{"formula": "CuPt2AgAl4", "sg": "Cmmm", "xc": "GGA-PBEsol", "calculated band gap [eV]": 0.0}
{"formula": "Ga2AlTe4", "sg": "C2", "xc": "MVS", "calculated band gap [eV]": 0.0}
{"formula": "LiTiPb2O6", "sg": "R3", "case": "uniaxial strain ∥ [1-100]: +1.5%", "xc": "GGA-PBEsol", "calculated band gap [eV]": 0.0}
{"formula": "MgGa2SiAs4", "sg": "C2", "xc": "HSE06", "calculated band gap [eV]": 1.3}
{"formula": "Sr3PbH2", "sg": "Cmcm", "case": "using the Ca3PbH2 cell parameters", "xc": "HISS", "calculated band gap [eV]": 0.7}
{"formula": "NbCuNi", "sg": "Pma2", "xc": "HISS", "calculated band gap [eV]": 0.0}
{"formula": "Cd4S2SeTe", "sg": "P-4m2", "xc": "HSE06", "calculated band gap [eV]": 1.4}
{"formula": "half-Heusler YNiBi", "case": "biaxially strained by -1% in the (001) plane", "xc": "GW (G0W0 from PBE)", "calculated band gap [eV]": 0.6}
{"formula": "LiH2I", "sg": "P21/m", "case": "biaxially strained by +1.5% in the (001) plane", "xc": "HSE06+D3(BJ)", "calculated band gap [eV]": 5.8}
{"formula": "CaMgPH", "sg": "P63mc", "xc": "MS0", "calculated band gap [eV]": 1.9}
{"formula": "Rb2NiH4", "sg": "I4/mmm", "xc": "HSE06", "calculated band gap [eV]": 3.0}
{"formula": "C18H16N2O4", "sg": "P-1", "case": "under 1.5 GPa", "xc": "HISS", "calculated band gap [eV]": 3.6}
{"formula": "HgSb2SeSCl2", "sg": "Cm", "case": "biaxially strained by -1% in the (100) plane", "xc": "GW (G0W0 from HSE06)", "calculated band gap [eV]": 2.2}
{"formula": "Cu4AlGa2BS8", "sg": "C2", "case": "-1.5% (001) biaxial strain, out-of-plane dimension fixed", "xc": "HSE06", "calculated band gap [eV]": 2.9}
{"formula": "SnSe2", "sg": "R-3m", "xc": "r2SCAN-L", "calculated band gap [eV]": 0.5, "lab value": "SnSe2 (P-3m1): band gap = 1.02 eV"}
{"formula": "BaCF", "sg": "C2/m", "xc": "r2SCAN+D3(BJ)", "calculated band gap [eV]": 3.6}